a thermal average over PBEsol's bands (fitted to HSE06's, with spin-orbit coupling) predicts that tetragonal AgCu<sub>2</sub>TaTe<sub>4</sub> [P-42m, No. 111] (carriers: holes) has a m*<sub>h</sub>,cond (HSE06 bands) of 0.481 m₀. Boltzmann equation in the hybrid HSE06, with Pt's mass set to 72.6 gives triclinic CuPtF<sub>6</sub> [P-1, No. 2] (temperature: 300, mass of: Pt, mass: 72.6) (remark: without scattering by spins) a HSE06 Boltzmann-transport mean phonon thermal conductivity at 300 K with mass substitution on one element of 3.12 W/(m K), a phonon thermal conductivity κ<sub>ph</sub> in the best heat-conducting direction at 300 K from HSE06 Boltzmann transport, with the mass of one atomic species altered of 3.98 W/(m K), a smallest eigenvalue of κ<sub>lat</sub> (HSE06, phonon BTE, T = 300 K, one element's mass altered) of 2.16 W/(m K), a lattice thermal conductivity anisotropy ratio κ<sub>max</sub>/κ<sub>min</sub> at 300 K (BTE, HSE06, one element's mass changed) of 1.84, a directionally averaged lattice thermal conductivity of the isotopically pure crystal at 300 K from the Boltzmann transport equation using HSE06, with an altered atomic mass for one element of 3.12 W/(m K) and a κ<sub>L</sub> along a at 300 K (HSE06 BTE, one element's mass changed) of 3.16 W/(m K). r2SCANh gives cubic Ag<sub>3</sub>TaSe<sub>4</sub> [P-43m, No. 215] a mean atomic volume of 30 Å^3/atom. DFT-r2SCAN gives monoclinic LaV<sub>3</sub>O<sub>9</sub> [P2<sub>1</sub>/m, No. 11] a bulk modulus K of 74 GPa. TASK predicts that pyrite FeS<sub>2</sub> [Pa-3, No. 205] has a calculated TASK band gap indirectness (E<sub>dir</sub> − E<sub>g</sub>) of 0.08 eV. DFT-HSE06 predicts that orthorhombic BaCaSn [Pnma, No. 62] has a calculated energy band gap of 0.6 eV. DFT-PBEsol gives trigonal Ti<sub>3</sub>C<sub>2</sub>Se [P-3m1, No. 164] a volumetric mass density of 5.64 g cm⁻³, a decomposition energy (negative if stable) of 64 meV per atom and an electronic density of states at the Fermi level N(E<sub>F</sub>) of 0.36 per eV per atom. DFT-HSE06 gives rhombohedral Cs<sub>4</sub>BeSb<sub>2</sub> [R-3m, No. 166] a calculated E<sub>g</sub>^dir of 1.92 eV and a calculated band gap with SOC of 1.68 eV.